{"formula": "Gd,Si-codoped polar orthorhombic (Pca2_1) ZrO2 with Gd on 12.5% and Si on 6.25% of the cation sites and compensating vacancies on 3.12% of the O sites", "case": "0 GPa, Zr26Gd4Si2O62 quasirandom supercell, single configuration", "xc": "HSE06 hybrid DFT", "remark": "not checked against measurements; the polar phase is strongly distorted; 4f levels left out", "computed band-gap energy (counting any defect levels) [eV]": 5.4}
{"formula": "ZnO (wurtzite), Mg content 66.7% of cation sites", "case": "(0001)-oriented film at -2% biaxial strain, single Mg32Zn16O48 special quasirandom structure", "xc": "DFT (PBEsol)", "remark": "the same calculation in HSE06 missed its lab check", "computed band-gap energy (counting any defect levels) [eV]": 2.3}
{"formula": "antipolar Pbca phase of Hf0.5Zr0.5O2 with Ga substituted on 6.25% of the cation sites and 1.56% of the O sites vacant for charge compensation", "case": "epitaxially strained to the (111) plane of the polar phase at -3% biaxial strain, in its own lowest-energy orientation, single Hf15Zr15Ga2O63 SQS", "xc": "HSE06 on r2SCAN+rVV10 geometries", "remark": "not checked against measurements", "computed band-gap energy (counting any defect levels) [eV]": 5.0}
{"formula": "gadolinium–cerium co-doped tetragonal Hf0.5Zr0.5O2 (P42/nmc), on 12.5% and 6.25% of cation sites respectively, with 3.12% of O sites vacant as compensation", "case": "0 GPa, Hf13Zr13Gd4Ce2O62 quasirandom supercell, single configuration", "xc": "HSE06 hybrid DFT", "remark": "not checked against measurements; the tetragonal cell is distorted, and is tetragonal only on average; nearer to cubic than to tetragonal; 4f levels left out", "computed band-gap energy (counting any defect levels) [eV]": 3.9}
{"formula": "monoclinic ZrO2 (P21/c) alloyed with Ce at 3.12% of the metal sites", "case": "0 GPa, Zr31CeO64 quasirandom supercell, single configuration", "xc": "HSE06 on r2SCAN+rVV10 geometries", "remark": "not checked against measurements", "computed band-gap energy (counting any defect levels) [eV]": 4.1}
{"formula": "Be-alloyed rock-salt MgO containing 4 Be in place of Mg per 16 formula units", "case": "1 SQS cell, sp. gr. P1, (001) epi film fully strained on NbN", "xc": "HSE06 on r2SCAN+rVV10 geometries", "remark": "not checked against measurements; the rock-salt cell is far from its ideal form", "computed band-gap energy [eV]": 6.0}
{"formula": "ZnO (wurtzite), Mg content 50% of cation sites", "case": "0 GPa, Zn24Mg24O48 quasirandom supercell, single configuration", "xc": "HSE06 hybrid DFT", "remark": "this method missed its lab check", "computed band-gap energy (counting any defect levels) [eV]": 3.7}
{"formula": "polar orthorhombic (Pca21) Hf0.5Zr0.5O2 with Ce on 6.25% of the cation sites", "case": "epitaxially strained to the (001) plane of the polar phase at -3% biaxial strain, in its own lowest-energy orientation, single Hf15Zr15Ce2O64 SQS", "xc": "r2SCAN meta-GGA", "remark": "not checked against measurements", "computed band-gap energy (counting any defect levels) [eV]": 2.5}
{"formula": "polar orthorhombic (Pca21) ZrO2 with Y on 6.25% of the cation sites and Ta on 6.25% of the cation sites", "case": "(001) film, in-plane biaxial strain -2%, a single quasi-random Zr28Y2Ta2O64 configuration, best (lowest) unconstrained path found for reversing P in 32 f.u.", "xc": "HSE06 on r2SCAN+rVV10 geometries", "computed band-gap energy (at the transition state) [eV]": 5.3}
{"formula": "wurtzite ZnO with Li on 16.7% of the cation sites and In on 16.7% of the cation sites", "case": "stress-free, one quasi-random Zn32Li8In8O48 cell", "xc": "r2SCAN meta-GGA", "remark": "the same calculation in HSE06 missed its lab check", "computed band-gap energy (counting any defect levels) [eV]": 0.8}
{"formula": "zinc blende Al0.75Sc0.25N doped with 8.33% Ga on the cation sites", "case": "0 GPa, Al32Sc12Ga4N48 quasirandom supercell, single configuration", "xc": "HSE06 on r2SCAN+rVV10 geometries", "remark": "this method missed its lab check", "computed band-gap energy (counting any defect levels) [eV]": 4.2}
{"formula": "monoclinic ZrO2 (P21/c) alloyed with Ti at 12.5% of the metal sites", "case": "epitaxially strained to the (001) plane of the polar phase at 0% biaxial strain, in its own lowest-energy orientation, single Zr28Ti4O64 SQS", "xc": "r2SCAN+rVV10", "remark": "not checked against measurements", "computed band-gap energy (counting any defect levels) [eV]": 3.5}
{"formula": "Pbcn-phase HfO2 with Al and Ta substituting 12.5% and 12.5% of the cations, respectively", "case": "0 GPa, Hf24Al4Ta4O64 quasirandom supercell, single configuration", "xc": "HSE06 on r2SCAN+rVV10 geometries", "remark": "not checked against measurements", "computed band-gap energy (counting any defect levels) [eV]": 5.4}
{"formula": "ZrO2 in the monoclinic P21/c phase with cation-site fractions of 6.25% Al and 6.25% Gd and a compensating O-site vacancy fraction of 3.12%", "case": "0 GPa, Zr28Al2Gd2O62 quasirandom supercell, single configuration", "xc": "HSE06 on r2SCAN+rVV10 geometries", "remark": "not checked against measurements; 4f levels left out", "computed band-gap energy (counting any defect levels) [eV]": 5.0}
{"formula": "polar orthorhombic (Pca21) HfO2 with In on 12.5% of the cation sites and compensating vacancies on 3.12% of the O sites", "case": "stress-free, one quasi-random Hf28In4O62 cell", "xc": "HSE06 hybrid DFT", "remark": "not checked against measurements", "computed band-gap energy (counting any defect levels) [eV]": 5.0}
{"formula": "ZrO2:Mn (Pca2₁, 9.38% cation-site substitution, 4.69% of O sites vacant for charge balance)", "case": "0 GPa, Zr29Mn3O61 quasirandom supercell, single configuration", "xc": "HSE06 hybrid DFT", "remark": "not checked against measurements; a more distorted form of the stress-free polar phase is lower", "computed band-gap energy (counting any defect levels) [eV]": 3.6}
{"formula": "wurtzite ZnO with Mg on 16.7% of the cation sites", "case": "(0001) film at +3% biaxial strain, one quasi-random Zn40Mg8O48 cell", "xc": "r2SCAN meta-GGA", "remark": "the same calculation in HSE06 missed its lab check", "computed band-gap energy (counting any defect levels) [eV]": 1.7}
{"formula": "wurtzite GaN with 4.17% Be on the cation sublattice and 4.17% O on the anion sublattice", "case": "0 GPa, Ga46Be2N46O2 quasirandom supercell, single configuration", "xc": "DFT-LDA", "remark": "the same calculation in HSE06 missed its lab check", "computed band-gap energy (counting any defect levels) [eV]": 2.1}
{"formula": "zinc blende AlN doped with 16.7% Gd on the cation sites", "case": "0 GPa, Al40Gd8N48 quasirandom supercell, single configuration", "xc": "HSE06 on r2SCAN+rVV10 geometries", "remark": "this method missed its lab check; 4f levels left out", "computed band-gap energy (counting any defect levels) [eV]": 4.0}
{"formula": "wurtzite GaN with Zn on 8.33% of the cation sites and Hf on 8.33% of the cation sites", "case": "stress-free, one quasi-random Ga40Zn4Hf4N48 cell", "xc": "r2SCAN+rVV10", "remark": "the same calculation in HSE06 missed its lab check", "computed band-gap energy (counting any defect levels) [eV]": 2.0}
{"formula": "AbC AcB-stacked antiparallel bilayer PtS2", "case": "under +2% biaxial strain, stacking listed bottom to top, anions in uppercase", "xc": "HSE06 on r2SCAN+rVV10 geometries", "remark": "not checked against measurements", "computed band-gap energy [eV]": 1.8}
{"formula": "nitrogen-doped polar orthorhombic ZrO2 (space group Pca2_1), N on 3.12% of anion sites, compensating V_O on 1.56% of O sites", "case": "(111)-oriented film, 0% biaxial strain, Zr32O61N2 supercell", "xc": "DFT-LDA", "remark": "not checked against measurements", "computed band-gap energy (counting any defect levels) [eV]": 3.3}
{"formula": "monoclinic Hf0.5Zr0.5O2, space group P21/c, doped with samarium (18.8% of cation sites) and containing 4.69% compensating oxygen vacancies", "case": "0 GPa, Hf13Zr13Sm6O61 quasirandom supercell, single configuration", "xc": "HSE06 on r2SCAN+rVV10 geometries", "remark": "not checked against measurements; 4f levels left out", "computed band-gap energy (counting any defect levels) [eV]": 5.3}
{"formula": "Al0.75Sc0.25N (wurtzite), Ga content 8.33% of cation sites", "case": "(0001)-oriented film at -3% biaxial strain, single Al32Sc12Ga4N48 special quasirandom structure", "xc": "HSE06 on r2SCAN+rVV10 geometries", "remark": "this method missed its lab check", "computed band-gap energy (counting any defect levels) [eV]": 4.9}